Compound & Symmetry & Case & Theory & Remark & Result \\
\hline
Hf & P63/mmc & O trapped at a vacancy, vacancies in equilibrium, under 1 bar of O2, if no compound forms & PBEsol on rescaled r²SCAN geometries & not checked against measurements; a site further from the vacancy may bind it more; beyond the dilute limit, so only a formal value & log10 of the oxygen solubility (atoms per host atom) at 100 °C 41.6; log10 of the oxygen solubility (atoms per host atom) at 400 °C 21.4; log10 of the oxygen solubility (atoms per host atom) at 800 °C 12.1 \\
HCOOH adsorbed on the amorphous Al2O3 surface carrying 7.2 OH per square nanometre & - & coverage 0.90 per nm², reacted: split into CHO2 (on Al) and H (on O), 1 O-H bond opened & HSE06-D3//r²SCAN+rVV10 & not checked against measurements; one small patch, and a learned potential made the glass; the surface is metastable, as it has a lower form; other products may be lower & reactive adsorption energy from the gas (negative if exothermic) -1.35 eV \\
gas-phase reaction Cu2(Me-amd)2 → 2 Cu(Me-amd) & - & Me-amd: N,N'-dimethylacetamidinate & ωB97M(2)//PBE0-D3(BJ) & not checked against measurements & Δ_dissH(298 K) 447.8 kJ mol⁻¹ \\
wurtzite Ga0.75Sc0.25N doped with 2.08% La on the cation sites & - & cell relaxed to zero stress, single Ga35Sc12LaN48 SQS, lowest-energy polarization inversion path found with no imposed uniformity, 48 f.u. & HSE06 on r²SCAN+rVV10 geometries & not checked against measurements & ferroelectric switching energy barrier 87.7 meV per formula unit \\
isolated neutral Ne–Hf diatomic system & - & collision: head-on, energy: CM frame, electronic state: lowest found & scalar-relativistic MP2 & not checked against measurements & apsis of the collision at 1000 eV 0.506 angstrom; apsis of the collision at 3000 eV 0.3473 angstrom \\
gas-phase reaction SiF3(NEt2) → SiF3(NHEt) + C2H4 & - & - & PBE0-D3(BJ) & not checked against measurements & ΔH^‡(298 K), single step 301.3 kJ mol⁻¹; single-step entropy of activation, ΔS‡, at 298 K and 1 bar 0 J/(mol K) \\
monoclinic hafnium dioxide & P21/c, monoclinic & Ta_i defect, total spin moment of 0 μB in the +1 charge state and 1 μB in the 0 charge state & DFT (r2SCAN) & from an extrapolated curve; such barriers missed their lab check, and real ones can be far lower & height of the crossing point above the initial-state minimum in the configuration coordinate diagram, electron capture at q = +1 0.05 eV; E_b (Marcus), electron capture, q = +1 0.01 eV \\
low-density amorphous InGaZnO4 (4.75 g/cm³) & - & O atom (bonded to 2 In and 1 Ga; to 3 In and 1 Ga without the defect; 2.51 Å from the defect) at an O vacancy holding two H (charge +2; as one H on metal and a hydroxyl; the missing O was bonded to 2 In and 1 Ga; nearest metals Ga at 1.7 Å, In at 2.0 Å, In at 2.3 Å, In at 3.6 Å and Zn at 4.6 Å) & HSE06 on r²SCAN geometries & such values missed their lab check; a learned potential made the glass & ¹⁷O quadrupole coupling constant (C_Q) 5.86 MHz \\
a free-standing (011) film of 8 cation layers cut from polar orthorhombic (Pca21) Hf0.5Zr0.5O2 & - & polar axis c, Hf and Zr in alternate planes, with 2 H2O taken up on each face per 37 Å² cell & r²SCAN+rVV10 & not checked against measurements; it may have no barrier to the lower form; only metastable & interlayer relaxation between cation layers 1 and 2 relative to the bulk (numbered from the positive polar surface) -15.9 %; interlayer relaxation between cation layers 2 and 3 relative to the bulk (numbered from the positive polar surface) 9.1 %; interlayer relaxation between cation layers 3 and 4 relative to the bulk (numbered from the positive polar surface) -2.6 %; interlayer relaxation between cation layers 4 and 5 relative to the bulk (numbered from the positive polar surface) 4.4 %; interlayer relaxation between cation layers 5 and 6 relative to the bulk (numbered from the positive polar surface) -4.0 %; interlayer relaxation between cation layers 6 and 7 relative to the bulk (numbered from the positive polar surface) 5.6 % \\
bare copper(111) versus amorphous HfO2, OH coverage 6.7 nm⁻² & - & initial uptake of tetrakis(tert-butoxo)hafnium after the inhibitor pyridine (100 Pa; a full layer wherever it stays), precursor supplied at 10 Pa & transition-state theory on r²SCAN+rVV10 (no better than guessing on published processes) & this method missed its lab check on sticking probabilities; first steps on ideal surfaces, not a film's selectivity; one patch of a glass that a learned potential made; this approach missed its lab check on selectivity; uptake on Cu(111) is rough & base-10 logarithm of the uptake rate on Cu(111) relative to HfO2 at 150 °C -36.2; base-10 logarithm of the uptake rate on Cu(111) relative to HfO2 at 250 °C -31.1 \\
AlH3F adsorbed on the Ru (0001) facet & - & - & rev-vdW-DF2 & this method missed its lab check & formation energy relative to Al(s), HF(g) and H2(g) -4.57 eV \\
pristine Mo(110) & - & reaction Mo(CO)6 → Mo(CO)5* + CO* at a full inhibitor layer of pivalic acid (bound by tBuCOOH → C5H9O* + O* + ½ H2; 2.6 per nm²), less one molecule per cell,, at a gas pressure of 10 Pa, in a 1.54 nm² simulation cell & transition-state theory on r²SCAN+rVV10 & not checked against measurements; with estimated vibrations & common logarithm of the rate coefficient for the reverse process (per second) at 250 °C 3.1; decadic logarithm of the reaction probability per incident molecule at 250 °C 0.0 \\